Computed values

1. AgPS (space group Pnma, no. 62), selenium incorporated on the sulfur sublattice, 1 in every 8 substituted: HSE06 calculated widest gap near the Fermi level 0.829 eV, calculated gap between filled and empty levels 0.829 eV
2. strontium scandium titanium oxide (Sr$_{2}$ScTiO$_{6}$) (space group C2/m, no. 12), neutral native oxygen interstitial, 30-site supercell, all Δμ = 0 relative to the elemental phases: HSE06 (remark: doubtful: it includes the strain energy of another functional's geometry) defect formation energy -0.6 eV
3. ordered SnS$_{0.5}$Se$_{1.5}$ (space group Pmn2$_{1}$, no. 31), 2D sheet, 2 monolayers: HSEsol calculated band gap 1.4 eV
4. Sr$_{2}$Sb$_{2}$Te (space group I4/mmm, no. 139), (101) face, 8.3 Å thick: r2SCAN mean distance to the nearest neighbour 3.127 Å, distance between the film's outermost nuclei 6.721 Å, shortest distance between two atoms 2.938 Å
5. barium gallium aluminum telluride (BaGaAlTe$_{4}$) (space group P4/nbm, no. 125), (100) face, 16.8 Å thick: r2SCAN electron affinity 4.0 eV
6. MoSi2-type Ti$_{2}$Pd (space group I4/mmm, no. 139), (101) face, 11.8 Å thick: r2SCAN+SOC (remark: doubtful: it includes the strain energy of another functional's geometry) surface energy 2.2 J/m²
7. barium iridium oxide (BaIrO$_{2}$) (space group Cmcm, no. 63): vdW-DF-cx energy of formation -1.8 eV per atom
8. ordered Mg$_{0.75}$Zn$_{0.25}$Se$_{0.125}$S$_{0.625}$Te$_{0.25}$ (space group Fmm2, no. 42): PBEsol+D3(BJ) (remark: doubtful: it includes the strain energy of another functional's geometry) energy of formation -1.1 eV per atom